DFT results

## NiZnGa (P4₂/mmc)
r²SCAN results
cell volume per atom: 14.7 Å^3/atom

## CuAuAl2O4 (P-6m2)
HSE06 results
theoretical bandgap energy: 2.22 eV